{"formula": "ordered SnS1.75Se0.25", "sg": "R3m, no. 160", "case": "at 3 GPa", "xc": "DFT-PBEsol", "volume [Å³/atom]": 22.1}
{"formula": "InSnIBr2", "sg": "C2/m, no. 12", "xc": "DFT-r2SCAN", "volume [Å³/atom]": 39.1}